Computed values

B1 C4 Cu1 N4 [P-43m, No. 215], Cd incorporated on the B sublattice, 1-in-4 replacement by r2SCAN+D3(BJ) => calculated largest energy gap near the Fermi level 3.150 eV, calculated E_LUMO − E_HOMO 0.000 eV
In3 Se4 [R-3m, No. 166], Co incorporated on the In sublattice (3-fold site), 1-in-12 replacement by r2SCAN+rVV10 => D(E) averaged from about 0.4 eV below to about 0.4 eV above E_F 0.176 states/eV per atom, spin polarisation in the vicinity of the Fermi level -15.38 %, total spin moment m_s of the cell 2.698 μB, maximum atom-resolved spin moment 2.413 μB
NbV4Ru [Amm2] by PET-OMAD-S (machine-learned potential) => formation energy from the elements -0.16 eV/atom
Co3 Fe1 Y2 [P63/mmc, No. 194], (10-10) slab, 4.4-Å-thick slab by optPBE-vdW => D(E) averaged from about 0.2 eV below to about 0.2 eV above E_F 1.260 states/eV per atom, spin polarisation in the vicinity of the Fermi level -52.89 %, maximum atom-resolved spin moment 2.444 μB